DFT results

| Crystal | Space group | Method | Result |
|---|---|---|---|
| Ba4PdRh7Cd4 | Cm | DFT (r2SCAN) | avg. distance from Pd to its 10 NNs 3.050 Å; avg. distance from Rh to its 10 NNs 3.026 Å |
| monoclinic PdNiSi2 | P21/m | DFT (r2SCAN) | avg. distance from Pd to its 10 NNs 2.619 Å |